Computed values

compound	system	theory	remark	ΔEB(Hf 4f7/2) relative to the substrate line [eV]
HfO2 (amorphous, 6.7 surface F per nm²)	surface Hf atom (bonded to 5 O and F, and to Br of the adsorbate; 3.2 Å below the adsorbate-free surface's top heavy atom) beside reacted HBr (split into Br (on Hf) and H (on O)), at a coverage of 0.84/nm²	PBEsol ΔSCF on r2SCAN+rVV10 geometries	its lab check passed, but had no case like this; one small patch, and a learned potential made the glass; the surface is metastable, as it has a lower form; other products may be lower; less sure for a transition metal in a compound	0.45